Simulation summary

formula  space group  system  theory  remark  net magnetic moment [μB per atom]
trigonal NbMoSeTe3  P3m1  under biaxial strain of +3% in the (0001) plane  rVV10  doubtful: two programs disagree under rVV10  0.10
1T-vanadium ditelluride  P-3m1  under biaxial strain of -4.5% in the (0001) plane  DFT-LDA  -  0.09
hexagonal Nd2AuZnSi2  P-6m2  at 4 GPa  GGA-PBEsol  -  1.19
Hf2VRu  P4/mmm  -  GGA-PBEsol  not the ground state  0.15